First-principles data

Crystal; Space group; Functional; Shear modulus [GPa]; Young's modulus [GPa]; Poisson ratio; Density [g/cm³]; Hydrostatic bulk modulus [GPa]; Universal anisotropy index
YPdP; #62; r2SCAN meta-GGA; 63.9; 163; 0.28; 6.98; 121; 0.17
LaMgNiGe2; #129; r2SCAN meta-GGA; 55.3; 137; 0.24; 6.22; 86.1; 0.15
BaLa8Ir4; #12; r2SCAN meta-GGA; 10.4; 28.2; 0.35; 7.15; 30.5; 3.8
Ca2IrPt3Si4; #115; r2SCAN meta-GGA; 67.6; 176; 0.31; 9.46; 151; 0.05
ZrNiCuSi2; I-4m2; r2SCAN meta-GGA; 93.1; 237; 0.27; 6.46; 171; 0.13
Ca3PdAg2; P4/mmm; r2SCAN meta-GGA; 21.2; 55.2; 0.30; 5.14; 46.0; 0.05
Y4N2SeS2; C2/m; r2SCAN meta-GGA; 45.2; 114; 0.26; 4.44; 78.8; 0.48
Mn5AuS8; F-43m; r2SCAN meta-GGA; 12.1; 34.6; 0.42; 4.61; 76.6; 26